First-principles data

## BaAu2SbAs(001) slab (P21/m, no. 11), half a layer of Au termination above Sb
r2SCAN+rVV10 results
tensile surface stress averaged over directions: 0.3 N/m

## NaMo6Cl13 (P-1), (01-1) surface, ending in Na (out of NaCl) over Cl (out of NaCl) and Cl
r2SCAN+U+rVV10 results
tensile surface stress averaged over directions: -0.1 N/m

## GdAl3(0001) slab (R-3m, no. 166), Gd termination above 3 Al
DFT (r2SCAN) results
tensile surface stress averaged over directions: 1.8 N/m

## Bi3FeO6 (Cmc21), (010) surface, ending in 2 O over O
r2SCAN+U results
tensile surface stress averaged over directions: -0.1 N/m